{"formula": "a-SiO₂/a-InGaZnO₄ stack (model 2)", "case": "added F atom (bonded to 1 Si at 1.61 Å; 2.1 Å into the amorphous SiO2 from the interface) at an O vacancy with added 2 F (charge 0; 1.8 Å into the amorphous SiO2 from the interface) in a stack", "xc": "PBEsol ΔSCF on HSE06 geometries", "remark": "atoms' shifts narrowly missed their lab check; one small model of the interface", "F 1s peak position (binding energy, amorphous InGaZnO₄ VBM at zero, calibrated to one experimental peak) [eV]": 684.94}